DFT results

With transition-state theory on HSE06-D3(BJ)//r²SCAN+rVV10, we obtain for the reaction [C7H7N]H* + Hf(NMe2)4 → [C7H7N]Hf(NMe2)3* + HNMe2 (Hf(NMe2)4 = tetrakis(dimethylamido)hafnium) at a full inhibitor layer of p-toluidine (bound by toluidine + OH* → C7H8N* + H2O; 4.2 per nm²), less one molecule per cell, on a-HfO2 (6.7 OH/nm²) (in-plane cell area 1.19 nm², pressure of the gas 10 Pa) (remark: not checked against measurements; an unconfirmed saddle; one patch of a glass that a learned potential made; other bonds change too; with estimated vibrations) an Arrhenius activation energy of the reaction from the adsorbed state at 250 °C of 2.22 eV, a base-10 logarithm of the unimolecular rate constant from the adsorbed state in s⁻¹ at 250 °C of -12.3, a log10 of the reverse rate constant in s⁻¹ at 250 °C of 8.8 and a log10 of the reaction probability at 250 °C of -23.7.